First-principles data

1. WSr$_2$N$_3$ (P$\bar{1}$), n-type carriers: r2SCAN + SOC (remark: The undoped crystal's own electrons and holes change the coefficient by 10 μV/K or more up to 10¹⁸ per cm³ at 900 K, and the second set's often at heavier doping and lower temperature too. Those values hang on the gap, and on giving electrons and holes the same relaxation time. r2SCAN usually makes a gap too narrow. HSE06 gives these bands a gap of 1.71 eV) Seebeck coefficient at 300 K (doping 1e+18 per cm³) -520 μV/K, Seebeck coefficient at 300 K (doping 1e+19 per cm³) -324 μV/K, Seebeck coefficient at 300 K (doping 1e+20 per cm³) -145 μV/K, Seebeck coefficient at 300 K (doping 1e+21 per cm³) -37 μV/K
2. Ti$_2$Mg$_3$O$_7$ (Cmc2$_1$), holes in the valence band: r2SCAN + SOC Seebeck coefficient at 300 K (doping 1e+18 per cm³) 636 μV/K, Seebeck coefficient at 300 K (doping 1e+19 per cm³) 438 μV/K, Seebeck coefficient at 300 K (doping 1e+20 per cm³) 245 μV/K, Seebeck coefficient at 300 K (doping 1e+21 per cm³) 82 μV/K
3. ZrSnSi2O7 (C2): r²SCAN (remark: signs depend on the cell's orientation) piezoelectric stress coefficient (e14) -4.09 C/m², piezoelectric stress coefficient (e16) 2.45 C/m², piezoelectric stress coefficient (e21) -0.09 C/m², piezoelectric stress coefficient (e22) -0.29 C/m², piezoelectric stress coefficient (e23) -0.17 C/m², piezoelectric stress coefficient (e25) -0.33 C/m²
4. Heusler SnTiCo$_2$: r²SCAN rms displacement along one axis at 298 K (Co) 0.069 Å, rms displacement along one axis at 298 K (Ti) 0.063 Å, rms displacement along one axis at 298 K (Sn) 0.062 Å